Computed values

Sc2Pt2BiSb [P-4m2] | BEEF-vdW | energy of mixing from ScPtSb and ScPtBi in the F-43m structure 2.893 meV/atom